DFT results

beta-SnSe (#63), valence-band holes
functional: HSE06+SOC
peak τ-scaled power factor σS²/τ at 300 K under the constraint abs(S) ≥ 100 μV K⁻¹: 7.1 ×10¹⁰ W/(m K² s)

RbSb2(PO4)(SO4)2 (#2), valence-band holes
functional: r²SCAN+SOC
maximum PF/τ at 300 K: 8.9 ×10¹⁰ W/(m K² s)
maximum PF/τ at 600 K: 9.9 ×10¹⁰ W/(m K² s)
maximum PF/τ at 900 K: 11 ×10¹⁰ W/(m K² s)

Sr4SnS5 (#79), negative charge carriers (e⁻)
functional: r²SCAN+SOC
maximum PF/τ at 300 K: 26 ×10¹⁰ W/(m K² s)
maximum PF/τ at 600 K: 60 ×10¹⁰ W/(m K² s)
maximum PF/τ at 900 K: 91 ×10¹⁰ W/(m K² s)

Na4SiO4 (#2), valence-band holes
functional: HSE06+SOC
remark: The holes are so heavy that they may hop rather than move in bands, which the calculation assumes
maximum PF/τ at 300 K: 5.8 ×10¹⁰ W/(m K² s)
maximum PF/τ at 600 K: 7.2 ×10¹⁰ W/(m K² s)
maximum PF/τ at 900 K: 7.1 ×10¹⁰ W/(m K² s)

Be4Si2O7(OH)2 (#36), valence-band holes
functional: HSE06+SOC
maximum PF/τ at 300 K: 14 ×10¹⁰ W/(m K² s)
maximum PF/τ at 600 K: 18 ×10¹⁰ W/(m K² s)
maximum PF/τ at 900 K: 20 ×10¹⁰ W/(m K² s)

AgScSe2 (#164), valence-band holes
functional: r²SCAN+SOC
remark: The undoped crystal's own electrons and holes change the coefficient by 10 μV/K or more up to 10¹⁸ per cm³ at 900 K, and the second set's often at heavier doping and lower temperature too. Those values hang on the gap, and on giving electrons and holes the same relaxation time. r2SCAN usually makes a gap too narrow. HSE06 gives these bands a gap of 1.38 eV
peak τ-scaled power factor σS²/τ at 300 K under the constraint abs(S) ≥ 100 μV K⁻¹: 2.3 ×10¹⁰ W/(m K² s)

Mg2CdTe3 (#9), negative charge carriers (e⁻)
functional: HSE06+SOC
peak τ-scaled power factor σS²/τ at 900 K under the constraint abs(S) ≥ 100 μV K⁻¹: 8.0 ×10¹⁰ W/(m K² s)

lautite (CuAsS), negative charge carriers (e⁻)
functional: r²SCAN+SOC
remark: The undoped crystal's own electrons and holes change the coefficient by 10 μV/K or more up to 10¹⁹ per cm³ at 300 K, up to 10²⁰ at 600 K and up to 10²⁰ at 900 K, and the second set's often at heavier doping and lower temperature too. Those values hang on the overlap, and on giving electrons and holes the same relaxation time. r2SCAN can close a real gap. HSE06 gives these bands a gap of 0.57 eV
peak τ-scaled power factor σS²/τ at 300 K under the constraint abs(S) ≥ 100 μV K⁻¹: 14 ×10¹⁰ W/(m K² s)

Ag2MgSnSe4 (I-42m), holes
functional: HSE06+SOC
peak τ-scaled power factor σS²/τ at 300 K under the constraint abs(S) ≥ 100 μV K⁻¹: 8.7 ×10¹⁰ W/(m K² s)

Ag2CuAsSe4 (I-4), holes
functional: r²SCAN+SOC
remark: The undoped crystal's own electrons and holes change the coefficient by 10 μV/K or more up to 10¹⁹ per cm³ at 300 K, up to 10²⁰ at 600 K and up to 10²⁰ at 900 K, and the second set's often at heavier doping and lower temperature too. Those values, of which some even have their sign reversed, hang on the gap, and on giving electrons and holes the same relaxation time. r2SCAN can close a real gap. HSE06 gives these bands a gap of 0.41 eV
peak τ-scaled power factor σS²/τ at 300 K under the constraint abs(S) ≥ 100 μV K⁻¹: 10 ×10¹⁰ W/(m K² s)

Rb2SiF6 (#225), valence-band holes
functional: r²SCAN+SOC
remark: The holes are so heavy that they may hop rather than move in bands, which the calculation assumes
maximum PF/τ at 300 K: 8.5 ×10¹⁰ W/(m K² s)
maximum PF/τ at 600 K: 5.6 ×10¹⁰ W/(m K² s)
maximum PF/τ at 900 K: 4.0 ×10¹⁰ W/(m K² s)

Bi7Ta3O18 (#12), negative charge carriers (e⁻)
functional: r²SCAN+SOC
maximum PF/τ at 300 K: 6.5 ×10¹⁰ W/(m K² s)
maximum PF/τ at 600 K: 7.1 ×10¹⁰ W/(m K² s)
maximum PF/τ at 900 K: 7.1 ×10¹⁰ W/(m K² s)

YGeF7 (P21), holes
functional: HSE06+SOC
remark: The holes are so heavy that they may hop rather than move in bands, which the calculation assumes
maximum PF/τ at 300 K: 3.5 ×10¹⁰ W/(m K² s)
maximum PF/τ at 600 K: 3.3 ×10¹⁰ W/(m K² s)
maximum PF/τ at 900 K: 3.7 ×10¹⁰ W/(m K² s)

HfS3 (#63), valence-band holes
functional: r²SCAN+SOC
remark: The undoped crystal's own electrons and holes change the coefficient by 10 μV/K or more up to 10¹⁸ per cm³ at 900 K, and the second set's often at heavier doping and lower temperature too. Those values hang on the gap, and on giving electrons and holes the same relaxation time. r2SCAN usually makes a gap too narrow. HSE06 gives these bands a gap of 1.79 eV
maximum PF/τ at 300 K: 8.3 ×10¹⁰ W/(m K² s)
maximum PF/τ at 600 K: 27 ×10¹⁰ W/(m K² s)
maximum PF/τ at 900 K: 44 ×10¹⁰ W/(m K² s)

ordered Hf0.875Ti0.125O2 (#2), valence-band holes
functional: HSE06
maximum PF/τ at 300 K: 13 ×10¹⁰ W/(m K² s)
maximum PF/τ at 600 K: 21 ×10¹⁰ W/(m K² s)
maximum PF/τ at 900 K: 26 ×10¹⁰ W/(m K² s)

AuAlS2 (#194), negative charge carriers (e⁻)
functional: HSE06+SOC
maximum PF/τ at 300 K: 6.9 ×10¹⁰ W/(m K² s)
maximum PF/τ at 600 K: 19 ×10¹⁰ W/(m K² s)
maximum PF/τ at 900 K: 35 ×10¹⁰ W/(m K² s)

SrSnO3 (#167), negative charge carriers (e⁻)
functional: r²SCAN+SOC
maximum PF/τ at 300 K: 2.5 ×10¹⁰ W/(m K² s)
maximum PF/τ at 600 K: 6.8 ×10¹⁰ W/(m K² s)
maximum PF/τ at 900 K: 12 ×10¹⁰ W/(m K² s)

RbSbS2 (#2), valence-band holes
functional: HSE06+SOC
maximum PF/τ at 300 K: 7.6 ×10¹⁰ W/(m K² s)
maximum PF/τ at 600 K: 10 ×10¹⁰ W/(m K² s)
maximum PF/τ at 900 K: 13 ×10¹⁰ W/(m K² s)

PbPdF4 (#140), negative charge carriers (e⁻)
functional: HSE06+SOC
maximum PF/τ at 300 K: 4.4 ×10¹⁰ W/(m K² s)
maximum PF/τ at 600 K: 15 ×10¹⁰ W/(m K² s)
maximum PF/τ at 900 K: 27 ×10¹⁰ W/(m K² s)

ordered In0.875Al0.125Sb (#216), valence-band holes
functional: r²SCAN+SOC
remark: The undoped crystal's own electrons and holes change the coefficient by 10 μV/K or more up to 10¹⁸ per cm³ at 300 K, up to 10¹⁹ at 600 K and up to 10¹⁹ at 900 K, and the second set's often at heavier doping and lower temperature too. Those values, of which some even have their sign reversed, hang on the gap, and on giving electrons and holes the same relaxation time. r2SCAN usually makes a gap too narrow. HSE06 gives these bands a gap of 0.38 eV
maximum PF/τ at 300 K: 4.5 ×10¹⁰ W/(m K² s)
maximum PF/τ at 600 K: 14 ×10¹⁰ W/(m K² s)
maximum PF/τ at 900 K: 26 ×10¹⁰ W/(m K² s)

HgZn2Te3 (#9), negative charge carriers (e⁻)
functional: r²SCAN+SOC
peak τ-scaled power factor σS²/τ at 600 K under the constraint abs(S) ≥ 100 μV K⁻¹: 2.7 ×10¹⁰ W/(m K² s)

TeO2 (#2), negative charge carriers (e⁻)
functional: HSE06+SOC
peak τ-scaled power factor σS²/τ at 300 K under the constraint abs(S) ≥ 100 μV K⁻¹: 13 ×10¹⁰ W/(m K² s)

elpasolite Cs2NaYBr6 (Fm-3m), holes
functional: HSE06+SOC
maximum PF/τ at 300 K: 18 ×10¹⁰ W/(m K² s)
maximum PF/τ at 600 K: 33 ×10¹⁰ W/(m K² s)
maximum PF/τ at 900 K: 39 ×10¹⁰ W/(m K² s)

BaAu2SiS4 (#23), negative charge carriers (e⁻)
functional: HSE06+SOC
maximum PF/τ at 300 K: 2.7 ×10¹⁰ W/(m K² s)
maximum PF/τ at 600 K: 9.4 ×10¹⁰ W/(m K² s)
maximum PF/τ at 900 K: 18 ×10¹⁰ W/(m K² s)

Ta2O5 (#12), valence-band holes
functional: r²SCAN+SOC
maximum PF/τ at 300 K: 12 ×10¹⁰ W/(m K² s)
maximum PF/τ at 600 K: 31 ×10¹⁰ W/(m K² s)
maximum PF/τ at 900 K: 47 ×10¹⁰ W/(m K² s)

TeSe2 (#164), valence-band holes
functional: HSE06+SOC
maximum PF/τ at 300 K: 26 ×10¹⁰ W/(m K² s)
maximum PF/τ at 600 K: 94 ×10¹⁰ W/(m K² s)
maximum PF/τ at 900 K: 150 ×10¹⁰ W/(m K² s)

CsC4O3N2H4I (P-1), holes
functional: r²SCAN+SOC
maximum PF/τ at 300 K: 6.8 ×10¹⁰ W/(m K² s)
maximum PF/τ at 600 K: 7.1 ×10¹⁰ W/(m K² s)
maximum PF/τ at 900 K: 6.8 ×10¹⁰ W/(m K² s)

schiavinatoite (NbBO4), valence-band holes
functional: r²SCAN+SOC
maximum PF/τ at 300 K: 9.9 ×10¹⁰ W/(m K² s)
maximum PF/τ at 600 K: 24 ×10¹⁰ W/(m K² s)
maximum PF/τ at 900 K: 42 ×10¹⁰ W/(m K² s)

ordered Hf0.5Ti0.5O2 (#109), valence-band holes
functional: HSE06+SOC
maximum PF/τ at 300 K: 5.9 ×10¹⁰ W/(m K² s)
maximum PF/τ at 600 K: 16 ×10¹⁰ W/(m K² s)
maximum PF/τ at 900 K: 30 ×10¹⁰ W/(m K² s)

ZrP2O7 (#58), negative charge carriers (e⁻)
functional: r²SCAN+SOC
maximum PF/τ at 300 K: 6.6 ×10¹⁰ W/(m K² s)
maximum PF/τ at 600 K: 19 ×10¹⁰ W/(m K² s)
maximum PF/τ at 900 K: 28 ×10¹⁰ W/(m K² s)

skutterudite IrAs3, negative charge carriers (e⁻)
functional: r²SCAN+SOC
remark: The undoped crystal's own electrons and holes change the coefficient by 10 μV/K or more up to 10¹⁹ per cm³ at 600 K and up to 10¹⁹ at 900 K, and the second set's often at heavier doping and lower temperature too. Those values, of which some even have their sign reversed, hang on the gap, and on giving electrons and holes the same relaxation time. r2SCAN usually makes a gap too narrow. HSE06 gives these bands a gap of 0.78 eV
maximum PF/τ at 300 K: 22 ×10¹⁰ W/(m K² s)
maximum PF/τ at 600 K: 49 ×10¹⁰ W/(m K² s)
maximum PF/τ at 900 K: 68 ×10¹⁰ W/(m K² s)

BiP3O9 (C2221), electrons
functional: r²SCAN+SOC
maximum PF/τ at 300 K: 11 ×10¹⁰ W/(m K² s)
maximum PF/τ at 600 K: 21 ×10¹⁰ W/(m K² s)
maximum PF/τ at 900 K: 24 ×10¹⁰ W/(m K² s)